surface reaction AlH(CH₃)Cl_ads → AlHCl_ads + CH₃_ads at the Al-terminated (001) surface of θ-CuAl₂ / r2SCAN+rVV10//rev-vdW-DF2 (remark: the same calculation in rev-vdW-DF2 missed its lab check) / activation energy from the adsorbed reactant: 0.54 eV / apparent activation energy relative to the gas-phase reactant: -1.41 eV
the reaction CH3* → CH2* + H* on Si-terminated ZrSi2(021) (axes c < a < b) / rev-vdW-DF2 (remark: this method missed its lab check) / activation energy from the adsorbed reactant: 1.05 eV
the reaction CH2NH2* → CH2NH* + H* on Al-terminated RuAl(100) / RPBE//rev-vdW-DF2 / activation energy from the adsorbed reactant: 1.13 eV
Ru–O bond cleavage in adsorbed RuO on Ru(0001), leaving Ru* and O* / RPBE//rev-vdW-DF2 / activation energy from the adsorbed reactant: 0.66 eV
decomposition of surface-bound CH₃NC(CH₃)NCH to CH₃NC(CH₃)N* and CH* on Ru/Si-terminated CsCl-type RuSi (110) / RPBE//rev-vdW-DF2 / activation energy from the adsorbed reactant: 1.06 eV
AlH₂I* → AlH₂* + I* on Al/Ir-terminated IrAl(110) / r2SCAN+rVV10//rev-vdW-DF2 (remark: the same calculation in rev-vdW-DF2 missed its lab check; a bond is so stretched that an adsorbate may be little more than its pieces; the barrier may be far too high, as the path may not begin at the reactant's lowest pose; the saddle is mainly another motion than the bond's breaking) / activation energy from the adsorbed reactant: 0.87 eV
reaction TaCp(CO)4* → Ta(cyclo[CCHCHCHCH])(CO)4* + H* on Si-terminated TaSi2(10-12) / RPBE//rev-vdW-DF2 (remark: the surface itself rearranges; the reactant is unbound in this method, so this means little) / activation energy from the adsorbed reactant: 1.11 eV
NH* → H* + N* on Si-terminated NiSi₂(111) / RPBE//rev-vdW-DF2 / activation energy from the adsorbed reactant: 1.22 eV
reaction Ir(MeCp)(chd)* → Ir(chd)* + (MeCp)* on Ir(111) precovered with 5.0 O per nm², 1.61 nm² cell, chd: 1,3-cyclohexadiene / optB88-vdW//rev-vdW-DF2 (remark: the same calculation in rev-vdW-DF2 missed its lab check on clean surfaces' barriers; the barrier may be too high, as the path starts above the reactants' lowest state; DFT didn't follow the whole path) / activation energy from the adsorbed reactant: 0.73 eV
CH₃NC(CH₃)NCH₂* → CH₃NC(CH₃)NCH* + H* on Al/Co-terminated CoAl(110) / rev-vdW-DF2 (remark: this method missed its lab check) / activation energy from the adsorbed reactant: 0.24 eV / apparent activation energy relative to the gas-phase reactant: -2.79 eV
the reaction CH3N* → CH3* + N* on Si-terminated Mo3Si(110) / RPBE//rev-vdW-DF2 / activation energy from the adsorbed reactant: 1.84 eV
H loss from CHNH₂* to give CHNH* and H* on the Si-terminated (210) facet of HfSi (axis convention b < c < a) / r2SCAN+rVV10//rev-vdW-DF2 (remark: the same calculation in rev-vdW-DF2 missed its lab check) / activation energy from the adsorbed reactant: 1.50 eV